First-principles data

* H at the Σ11 (113)[1-10] symmetric tilt grain boundary in fcc Al, 1.08 solute atoms per nm²: r²SCAN (remark: this method missed its lab check) impurity segregation energy at its preferred segregation site, relative to its preferred site in bulk aluminum (negative if bound) -0.24 eV